Computed values

At the r2SCAN ΔSCF level, an O atom (neighbours Zn at 1.90 Å (which has 4 O), Zn at 1.97 Å (4 O), Zn at 2.01 Å (4 O), In at 2.27 Å (6 O)) in a-InGaZnO4 cooled at a rate of 270 × 10¹² K/s (defect-free, quenched sample 3) (remark: not checked against measurements; a learned potential made the glass) shows a ΔE_B(O 1s) with respect to the pristine-film O average of 0.22 eV.

According to r2SCAN ΔSCF, interstitial Na in alpha-quartz SiO2 (space group P3221) (charge +1, atom: O with 2 Si at 1.63 to 1.64 Å and 1 Na at 2.17 Å, 2.2 Å from the defect) (remark: such values missed their lab check) has a ΔE_B(O 1s) relative to the perfect crystal of 1.28 eV, an initial-state term of ΔE_B(O 1s) (defective minus perfect crystal) of 1.31 eV and a final-state contribution to the O 1s core-level shift relative to the perfect crystal of -0.03 eV.